Simulation summary

We ran RPBE on Al3O5H (#9) (compare: mixture) and found that its RPBE equilibrium volume is 8.47 Å³/atom and its E_form (GGA-RPBE) is -2.438 eV/atom.
We ran RPBE on Cr2La3N6 (#139) (compare: mixture) and found that its RPBE equilibrium volume is 13.80 Å³/atom, its E_form (GGA-RPBE) is -0.856 eV/atom and its maximum atomic moment m_max at the RPBE level is 0.84 μ_B.
When Bi14Au14Ba13 (#147) (compare: mixture) is calculated with RPBE, the RPBE equilibrium volume is 36.21 Å³/atom and the E_form (GGA-RPBE) is -0.764 eV/atom.
We ran RPBE on NiZrSc (#127) (compare: structure) and found that its RPBE equilibrium volume is 19.36 Å³/atom, its E_form (GGA-RPBE) is -0.285 eV/atom and its maximum atomic moment m_max at the RPBE level is 0.00 μ_B.
When PdW2Ta (#129) (compare: mixture) is calculated with RPBE, the RPBE equilibrium volume is 16.62 Å³/atom and the E_form (GGA-RPBE) is -0.185 eV/atom.
We ran RPBE on AuCu5CsP2 (#123) (compare: mixture) and found that its RPBE equilibrium volume is 20.45 Å³/atom and its E_form (GGA-RPBE) is -0.185 eV/atom.
We ran RPBE on Re3Mo4W4Si22 (#12) (compare: mixture) and found that its RPBE equilibrium volume is 13.69 Å³/atom and its E_form (GGA-RPBE) is -0.345 eV/atom.
When Ni8Y3Ge8 (#139) (compare: mixture) is calculated with RPBE, the RPBE equilibrium volume is 16.03 Å³/atom and the E_form (GGA-RPBE) is -0.532 eV/atom.